First-principles data

HSE06 gives the (10-11) surface of AgCu8 [R-3] (11.3 Å film) a density of states N(E) averaged over approximately E_F ± 0.2 eV of 0.230 states/eV per atom.
HSE06 gives AcLaTl₂Te₄ [P2/m] a formation energy of -1.3 eV/atom.
HSE06 gives a lead dopant on an arsenic site in a sheet of AsP₃ (1 in every 12 substituted) a calculated width of the largest electronic gap close to E_F of 1.118 eV, a net μ_spin per cell of 1 Bohr magnetons, a max. atomic spin moment m_s of 0.166 Bohr magnetons and a calculated energy separation between the highest filled and lowest empty states of 0.497 eV.
PBEsol gives Mg₆Ir₂Ag [P3̄m1] a C33 of 158.9 GPa, a C44 of 23.85 GPa, a Poisson's ratio from the Hill-averaged bulk and shear moduli of 0.341, a polycrystalline longitudinal sound velocity of 4.257 km/s, a transverse elastic wave velocity in the polycrystal of 2.090 km/s and a θ_D from the mean sound velocity of 272.6 K.
PBEsol predicts that Co₃Pd₂Ni₃ (112̄0) [R3m] (d_slab = 6.4 Å) has a work function of 4.6 eV.
PET-OMat-S (machine-learned potential) gives TiMo₃ [Fm3̄m] a mixing enthalpy (reference states: Mo and Ti, both in space group Im3̄m) of -135.7 meV per atom.
MACE-MPA-0 (machine-learned potential) gives CoAg₃Cu₂ [C2/m] (remark: without LO-TO splitting) a highest-frequency Γ mode without LO–TO splitting of 200 cm-1.
rVV10 gives a two-dimensional (2D) nanosheet of ZrTeHI [R3m] (layer count 2) a cleaving energy of 0.5 J/m^2.
HSE06 gives Na₄LiI₅ (100) [Immm] (d_slab = 8.9 Å) a calculated direct band gap of 4.297 eV.
HSE06 predicts that MoZn₃ (111) [Pm3̄m] (d_slab = 6.6 Å) has a work function of 4.4 eV.
rVV10 gives a two-dimensional (2D) nanosheet of InGa₅Se₂S₄ [Cm] (layer count 2) a conduction-band effective mass of 0.17 mₑ.
PET-OMat-S (machine-learned potential) predicts that a chlorine dopant on a tellurium site (site 3 of 3) in Hg₅SSeTe₃ [Cm] (1 in every 9 substituted) has a substitution energy E_sub of -0.9 eV.
PBEsol+DMFT predicts that Se substituting for Te in Li2MnTeO6 [R3] (1 in 4) has a maximum long-time d-shell magnetic moment in the paramagnetic phase of 2.953 Bohr magnetons and a largest instantaneous d-shell magnetic moment of 3.153 Bohr magnetons.
optB88-vdW predicts that a (010) surface slab of VMo₃ (film thickness ~9 Å, {110}-oriented with respect to the parent cubic axes, Ta in place of the outermost V) has a work function of 4.7 eV.
r2SCAN predicts that a tellurium dopant on an antimony site (next to 5 In and 1 Sb) in In₃AsSb₂ [Cm] (1 in every 8 substituted) has a lattice parameter a of 6.308 Å, a cell parameter along the b axis of 5.811 Å, a c-axis length of 17.62 Å, an average distance from the impurity site to the 6 nearest atoms of 3.123 Å and a volume change per atom of -0.935 %.
r²SCAN+D3(BJ)-ATM predicts that the (100) surface of Y2InSn2 [P4/mbm] (7.7 Å film) has a surface energy per unit area of 0.9 J/m^2.
PBEsol predicts that CaAu₄Ag₂ [I4/mmm] has a compression modulus of 112 GPa.
PBEsol predicts that a (100) surface slab of Ba₂Cu₂O₃ (≈13-Å-thick layer with the outermost Ba substituted by Pb, indices in the ordered crystal's lattice basis) has an E_vac − E_CBM of 3.5 eV.
r²SCAN+rVV10 gives Zn₂CdTe₃ (100) [Cmc2₁] (d_slab = 13.1 Å) a surface energy per unit area of 0.4 J/m^2.
r2SCAN predicts that the (110) surface of CrRh [P4/mmm] (11.1 Å film) has a density of states N(E) averaged over approximately E_F ± 0.2 eV of 1.031 states/eV per atom, a spin polarization near the Fermi level of 61.27 % and a max. atomic spin moment m_s of 3.645 Bohr magnetons.
PET-OMat-S (machine-learned potential) predicts that Zr2TiGa2 [P4/mbm] has a C44 of 93.59 GPa, a Poisson's ratio from the Hill-averaged bulk and shear moduli of 0.260, a polycrystalline longitudinal sound velocity of 5.499 km/s, a transverse elastic wave velocity in the polycrystal of 3.130 km/s and a θ_D from the mean sound velocity of 387.4 K.
PBEsol predicts that a tantalum dopant on a zirconium site in ZrAg₂ [I4/mmm] (1 in every 9 substituted) has a density of states N(E) averaged over approximately E_F ± 0.4 eV of 0.542 states/eV per atom.
r2SCAN gives gamma-LiFeO₂ a density of states N(E) averaged over approximately E_F ± 0.2 eV of 0.086 states/eV per atom, a spin polarization near the Fermi level of -4.20 % and a max. atomic spin moment m_s of 4.137 Bohr magnetons. As measured, it has an ordered moment of 4.5 μB (tetragonal, for Fe, 77 K).
r²SCAN+rVV10 predicts that an iron dopant on a palladium site in BaLa₂PdO₅ [P4/mbm] (1 in every 4 substituted) has a substitution energy E_sub of -0.9 eV.